Within SevenNet-l3i5 (machine-learned potential), Al2BaSe6Zr [I-42m, tetragonal] is found to have a lowest optical phonon at the zone centre (negative if imaginary) of -152.4 cm⁻¹.
ordered Cs0.5Rb0.5Cl0.75Br0.25 [P4mm, tetragonal] ((100) in-plane biaxial strain of +0.8%) was studied in DFT (PBE), where its lowest optical phonon at the zone centre (negative if imaginary) equals 25.66 cm⁻¹ and its mean electronic relative permittivity equals 2.707.
Hf2O8SnZr [Pmm2, orthorhombic] was studied in MACE-MPA-0 (machine-learned potential), where its lowest optical phonon at the zone centre (negative if imaginary) equals -84.31 cm⁻¹.
Cl6PtRb2Zn [P-3m1, trigonal] was studied in SevenNet-l3i5 (machine-learned potential), where its lowest optical phonon at the zone centre (negative if imaginary) equals 24.58 cm⁻¹.
ordered GeS0.25Se0.75 [Pm, monoclinic] (uniaxially strained by +3.6% along [100], zero transverse strain) was studied in rVV10, where its lowest optical phonon at the zone centre (negative if imaginary) equals 28.16 cm⁻¹.
Within PBE+D3(BJ), fluorite calcium fluoride (uniaxially strained by +1% along [001], zero transverse strain) is found to have a lowest optical phonon at the zone centre (negative if imaginary) of 239.7 cm⁻¹.
Within DFT (PBE), Fe4Co3Ni [I4/mmm] is found to have a lowest optical phonon at the zone centre (negative if imaginary) of 113.2 cm⁻¹.
Within DFT (PBEsol), Mg2O6SnZr [Fm-3m, cubic] is found to have a lowest optical phonon at the zone centre (negative if imaginary) of -304.8 cm⁻¹ and a birefringence (extraordinary less ordinary index) of 0.000.
Within DFT (PBEsol), ClKO3 [Pnma, orthorhombic] is found to have a lowest optical phonon at the zone centre (negative if imaginary) of 34.41 cm⁻¹, a mean electronic relative permittivity of 2.310 and a long-wavelength refractive index (mean over directions) of 1.520. In the lab, ClKO3 (monoclinic, P21/m) shows a refractive index of 1.409 (at 589 nm, lower of two listed indices).
Within MACE-MPA-0 (machine-learned potential), MgGeZn2O4 [P3m1] (on the lattice of MgCdZn2O4) is found to have a lowest optical phonon at the zone centre (negative if imaginary) of 30.85 cm⁻¹.
TiAu2 [I4/mmm] was studied in r2SCAN meta-GGA, where its lowest optical phonon at the zone centre (negative if imaginary) equals 116.2 cm⁻¹.
Al3C3Sc [P63/mmc, hexagonal] was studied in DFT-LDA, where its lowest optical phonon at the zone centre (negative if imaginary) equals 55.13 cm⁻¹.
Within Stillinger-Weber (force field), ordered Cd0.25Hg0.25Zn0.5Te [I-4, tetragonal] is found to have a lowest optical phonon at the zone centre (negative if imaginary) of 68.68 cm⁻¹.
As2BIn3P2 [R3m, rhombohedral] was studied in PET-OMAD-S (machine-learned potential), where its lowest optical phonon at the zone centre (negative if imaginary) equals 33.30 cm⁻¹.
Within DFT (PBE), AlS3Y [R-3c, rhombohedral] is found to have a lowest optical phonon at the zone centre (negative if imaginary) of -117.3 cm⁻¹.
Al2IrMn [P4/mmm, tetragonal] was studied in DFT (PBEsol), where its lowest optical phonon at the zone centre (negative if imaginary) equals 117.8 cm⁻¹.
BaO9Sr2Zr3 [P-3m1, trigonal] was studied in SevenNet-0 (machine-learned potential), where its lowest optical phonon at the zone centre (negative if imaginary) equals -126.5 cm⁻¹.
TlBiSe2 (thallium bismuth selenide) [R-3m, rhombohedral] was studied in r2SCAN meta-GGA, where its lowest optical phonon at the zone centre (negative if imaginary) equals 40.42 cm⁻¹.
Within SevenNet-l3i5 (machine-learned potential), BiO6Pb2Ta [I4/m, tetragonal] is found to have a lowest optical phonon at the zone centre (negative if imaginary) of -119.0 cm⁻¹.
LiAlS2 (lithium aluminum disulfide) [P3m1, trigonal] ((0001) in-plane biaxial strain of +3%) was studied in DFT (PBEsol), where its lowest optical phonon at the zone centre (negative if imaginary) equals 91.85 cm⁻¹.
La2FeAlO6 [P4/mmm] was studied in DFT (PBE), where its lowest optical phonon at the zone centre (negative if imaginary) equals 71.95 cm⁻¹.
C4Hf3Ta [P4/mmm, tetragonal] was studied in PET-MAD-S 1.6 (machine-learned potential), where its lowest optical phonon at the zone centre (negative if imaginary) equals 98.12 cm⁻¹.
Within PET-OMat-S (machine-learned potential), RuNiSi2 [P4/mmm] (at 3 GPa) is found to have a lowest optical phonon at the zone centre (negative if imaginary) of 113.8 cm⁻¹.
ordered W0.5Mo0.5 [Cmmm, orthorhombic] ((100) in-plane biaxial strain of +2%, no out-of-plane cell relaxation) was studied in EAM (force field), where its lowest optical phonon at the zone centre (negative if imaginary) equals 142.4 cm⁻¹.